Simulation summary

Within r2SCAN, La<sub>2</sub>Pd<sub>2</sub>Cu<sub>3</sub> [C2/m, monoclinic] is found to have a principal EFG component V<sub>zz</sub> at the La site of -7.13 ×10²¹ V/m², an electric field gradient asymmetry η at the lanthanum nucleus of 0.19, a La quadrupolar coupling constant C<sub>Q</sub> (absolute value) of 35.5 MHz, a highest ν<sub>NQR</sub>(La) of 7.59 MHz, a principal EFG component V<sub>zz</sub> at the Pd site of 12.3 ×10²¹ V/m² and an electric field gradient asymmetry η at the palladium nucleus of 0.27.